DFT results

tetragonal MnCd<sub>3</sub>O<sub>4</sub> (I4/mmm), element: O by r2SCAN+U, harmonic → square root of the one-axis MSD of oxygen atoms at 298 K calculated with r²SCAN+U 0.093 angstrom